First-principles data

| formula | symmetry | case | functional | remark | result |
|---|---|---|---|---|---|
| ZrTiIr | P4/nmm | - | DFT (r2SCAN) | - | magnetic moment per atom 0.0 Bohr magnetons per atom |
| HfNb₂B₄(110) | Immm | - | DFT (r2SCAN) | - | surface energy 3.2 J m-2 |
| LiAcS₂ | P2₁/c | - | r²SCAN+rVV10 | - | mass per unit volume 5.28 g/cc; signed distance to the hull of all other phases (positive above) -7 meV/atom; cohesive energy Ec 5.07 eV/atom |
| CaMg2P2 | P-3m1 | (10-12) surface | DFT (r2SCAN) | - | surface energy 0.9 J m-2 |
| ThNBr | P4/nmm | - | r²SCAN+rVV10 | - | shear modulus 40 GPa; elastic modulus 98 GPa |
| Hg₄BeSe₅ | I-4 | H interstitial (Hᵢ) | a hydrogen-like model (on r²SCAN+rVV10's band mass) | a hydrogen-like estimate | ionisation energy of the defect's deepest level with respect to the closer band edge 0.00 eV; donor energy level below the bottom of the conduction band 0.00 eV |
| La2Rh3Ga9 | C2/c | - | DFT (r2SCAN) | - | mass per unit volume 8.25 g/cc; signed distance to the hull of all other phases (positive above) -20 meV/atom; cohesive energy Ec 4.30 eV/atom; density of states at the Fermi energy 0.35 per eV per atom |
| ordered Ga₀.₅Al₀.₅Sb | R3m | - | hybrid DFT (HSE06) | - | calculated lowest direct bandgap 1.05 eV; bandgap calculated with spin–orbit coupling (SOC) 0.82 eV |